DFT results

Crystal & Space group & System & Functional & Result \\
\hline
Ir6HfSi4 & P-6m2 & neutral antisite Hf on the Ir sublattice (11-fold site), 33 atoms per supercell, pure elements as reference & PET-OMat-S (machine-learned potential) & defect formation energy 0.12 eV \\
CaBa2B2S6 & C2/m & - & PET-OMAD-S (machine-learned potential) & energy of formation -1.42 eV per atom \\